{"compound": "a free-standing (-111) film of 6 cation layers cut from monoclinic (P21/c) HfO2", "system": "2×1 cell, bare, doped with 2 Al for Hf and 1 O vacancy per 87 Å² cell, dopants in the outermost cation layer", "method": "r²SCAN+rVV10", "remark": "not checked against measurements", "⟨ECoN⟩ of Al": 4.75, "average Al–ligand distance in the first coordination shell [Å]": 1.874, "mean QTAIM charge of Al [e]": 2.50, "shortest interatomic distance d(Al–Al) [Å]": 3.54, "nearest oxygen vacancy–aluminum distance [Å]": 2.27, "mean bond-vector change far from the dopant atoms [Å]": 0.01}